Simulation summary

* tetragonal LaYAgZn (P4mm), strontium substituting for yttrium (Sr_Y), 1-in-8 replacement: PBEsol substitution energy E_sub 0.56 eV
* monoclinic Ca2Fe2Ge2N (C2/m), oxygen substituting for nitrogen (O_N), 1-in-4 replacement: PBEsol substitution energy E_sub -1.46 eV
* tetragonal SrAgCuSi2 (I-4m2), lead substituting for silicon (Pb_Si), 1-in-10 replacement: HSE06 substitution energy E_sub 0.44 eV
* trigonal SnBi4S7 (P-3m1), phosphorus substituting for sulfur (P_S) (site 2 of 4), 1-in-21 replacement: LDA (remark: doubtful: it includes the strain energy of another functional's geometry) substitution energy E_sub 1.52 eV
* chalcopyrite AgAlSe2, zinc substituting for silver (Zn_Ag), 1-in-10 replacement: r2SCAN substitution energy E_sub 0.91 eV
* orthorhombic BaSi6 (Cmcm), gallium substituting for silicon (Ga_Si) (site 2 of 3), 1-in-36 replacement: r2SCAN substitution energy E_sub -0.58 eV
* hexagonal WPt3 (P63/mmc), molybdenum substituting for tungsten (Mo_W), 1-in-6 replacement: r2SCAN substitution energy E_sub -0.16 eV
* monoclinic Ga2AlAsSb2 (P2), tin substituting for antimony (Sn_Sb) (site 3 of 3), 1-in-8 replacement: r2SCAN substitution energy E_sub 0.89 eV